solid FeMn(acac)3(hfac)2, molecular crystal, P-1, Z = 2 (primitive cell), ordered model of the disordered structure by rev-vdW-DF2 (remark: this method missed its lab check on differences between like compounds; this functional's sublimation energies depend on the pseudopotentials) → static-lattice sublimation energy 167.2 kJ mol⁻¹, enthalpy of sublimation at 298 K, estimated as the static sublimation energy minus 2RT 162.3 kJ mol⁻¹, crystal dissociation energy into unrelaxed monomers 181.5 kJ mol⁻¹, molecular relaxation energy (gas-phase minimum minus isolated molecule at its crystal geometry) -14.3 kJ mol⁻¹
solid Fe(C16H22Si2) (C16H22Si2 has SMILES C=C([Si](C)(C)[c-]1cccc1)[Si](C)(C)[c-]1cccc1), molecular solid, space group: P21/c, formula units per primitive cell: 4 by r2SCAN+rVV10//rev-vdW-DF2 (remark: the same calculation in rev-vdW-DF2 missed its lab check on differences between like compounds) → static-lattice sublimation energy 117.0 kJ mol⁻¹, enthalpy of sublimation at 298 K, estimated as the static sublimation energy minus 2RT 112.0 kJ mol⁻¹
sublimation Al2(CH2SiMe3)4(OiPr)2(s) → Al2(CH2SiMe3)4(OiPr)2(g) (CH2SiMe3 has SMILES C[Si](C)(C)[CH2-]), molecular crystal, sp. gr. P-1, Z(primitive) = 2, assumed isotypic with the In analogue by r2SCAN+rVV10//rev-vdW-DF2 (remark: the same calculation in rev-vdW-DF2 missed its lab check on differences between like compounds) → static-lattice sublimation energy 155.6 kJ mol⁻¹, enthalpy of sublimation at 298 K, estimated as the static sublimation energy minus 2RT 150.7 kJ mol⁻¹
HgI2 sublimation, structure: layered, space group: P42/nmc, formula units per primitive cell: 8 by r2SCAN-D4//rev-vdW-DF2 (remark: the same calculation in rev-vdW-DF2 missed its lab check on differences between like compounds) → static-lattice sublimation energy 78.3 kJ mol⁻¹, latent heat of sublimation at 298 K 74.7 kJ mol⁻¹, D4 dispersion contribution to the static sublimation energy 30.5 kJ mol⁻¹
solid C12H36AsClN2Si4 (SMILES C[Si](C)(C)N([As](Cl)N([Si](C)(C)C)[Si](C)(C)C)[Si](C)(C)C), molecular crystal, orthorhombic, Pbca, Z = 8 by r2SCAN-D4//rev-vdW-DF2 (remark: the same calculation in rev-vdW-DF2 missed its lab check on differences between like compounds) → static-lattice sublimation energy 106.2 kJ mol⁻¹, enthalpy of sublimation at 298 K, estimated as the static sublimation energy minus 2RT 101.3 kJ mol⁻¹, D4 dispersion contribution to the static sublimation energy 80.3 kJ mol⁻¹
solid Er(bipy)(C6H9O2)3 (C6H9O2 has SMILES CCC(=O)C=C(C)[O-]), molecular solid, space group: P21/c, formula units per primitive cell: 4 by rev-vdW-DF2 (remark: this method missed its lab check on differences between like compounds; this functional's sublimation energies depend on the pseudopotentials) → static-lattice sublimation energy 212.7 kJ mol⁻¹, enthalpy of sublimation at 298 K, estimated as the static sublimation energy minus 2RT 207.7 kJ mol⁻¹, crystal dissociation energy into unrelaxed monomers 229.7 kJ mol⁻¹, molecular relaxation energy (gas-phase minimum minus isolated molecule at its crystal geometry) -17.0 kJ mol⁻¹
solid Lu(C9H15O2)3(phen) (C9H15O2 has SMILES CC(C)C(=O)C=C([O-])C(C)C), molecular crystal, sp. gr. P21/c, Z(primitive) = 4, assumed isotypic with the Dy analogue by rev-vdW-DF2 (remark: this method missed its lab check on differences between like compounds; this functional's sublimation energies depend on the pseudopotentials) → static-lattice sublimation energy 197.7 kJ mol⁻¹, enthalpy of sublimation at 298 K, estimated as the static sublimation energy minus 2RT 192.8 kJ mol⁻¹, crystal dissociation energy into unrelaxed monomers 223.1 kJ mol⁻¹, molecular relaxation energy (gas-phase minimum minus isolated molecule at its crystal geometry) -25.4 kJ mol⁻¹
solid Ta(iPr-amd)(C5Me5)(NtBu), molecular solid, SG P212121, 4 f.u./primitive cell by PBE0-D4//rev-vdW-DF2 (remark: the same calculation in rev-vdW-DF2 missed its lab check on differences between like compounds) → static-lattice sublimation energy 105.7 kJ mol⁻¹, enthalpy of sublimation at 298 K, estimated as the static sublimation energy minus 2RT 100.7 kJ mol⁻¹, D4 dispersion contribution to the static sublimation energy 124.6 kJ mol⁻¹